1. Zr₆FeTe₂ (P6̄2m): PBEsol formation energy -0.6 eV per atom
2. In2Al2P3As (Pmm2): GFN1-xTB (tight binding) shear modulus (Hill average) 24.48 GPa, Young's modulus (Hill average) 65.54 GPa
3. LiBiCl₄ (C2/m): PBE+D3(BJ) formation energy -1.4 eV per atom
4. VW (Cmmm), (100) surface, 7.7 Å film: PET-OMAD-S (machine-learned potential) surface energy 3.6 J/m²
5. SrAl₄ (I4/mmm): revPBE density of states within about 0.4 eV of the Fermi level 0.285 states/eV per atom
6. Sn₄As₃(101̄1) (R3̄m), 7.0 Å thick film: PBE+D3(BJ) surface energy 0.7 J/m²
7. NiCu₄(0 0 1) (C2/m), 10.9 Å thick film: MEAM (force field) surface energy 1.4 J/m²
8. Au₅Sb (R32), Bi(Sb) center, 1-in-4 replacement: PET-OMAD-S (machine-learned potential) substitution energy 0.1 eV
9. InAlO₃ (P6₃/mmc), neutral V(O) center (3-fold site), 30-atom simulation cell, with respect to the elemental phases: LDA (remark: doubtful: it includes the strain energy of another functional's geometry) formation energy 6.9 eV
10. cesium lead tribromide(1 0 0) (I4/mcm), 15.9 Å thick film: PET-MAD-S 1.6 (machine-learned potential) surface energy 0.1 J/m²
11. tungsten mononitride(101̄0) (P6₃mc), 10.1 Å thick film: PET-OMAD-S (machine-learned potential) surface energy 1.3 J/m²
12. TiNb2MoN4 (P2/m), neutral H interstitial, 32-atom cell, from the pure elements: SevenNet-0 (machine-learned potential) formation energy 1.6 eV